crystal  case  method  remark  electron affinity measured from the bulk E_C to the mean of the two surface vacuum levels [eV]
substrate-free HfO₂ film 8 cation layers thick, cut parallel to the (100) plane of the tetragonal P42/nmc crystal  indexed on a 3.6 × 3.6 × 5.2 Å cell, with 1 × (O replaced by NH) on each face per 37 Å² cell  HSE06 on r²SCAN+rVV10 geometries  not checked against measurements; it may have no barrier to the lower form; sensitive to the arrangement of H; only metastable; the k-mesh can miss a band edge  0.92